Simulation summary

1. gas-phase reaction YCp2(NHMe) → YCp2 + NHMe: r2SCAN-D4//PBE0-D3(BJ) (remark: not checked against measurements) bond dissociation enthalpy at 298 K 367.7 kJ/mol
2. gas-phase reaction TaCpCl4 → TaCl4 + Cp: ωB97M-V//PBE0-D3(BJ) (remark: not checked against measurements) bond dissociation enthalpy at 298 K 274.1 kJ/mol, Gibbs energy of reaction at 298 K and 1 bar 205 kJ/mol, Gibbs energy of reaction at 500 K and 1 bar 159 kJ/mol, Gibbs energy of reaction at 700 K and 1 bar 114 kJ/mol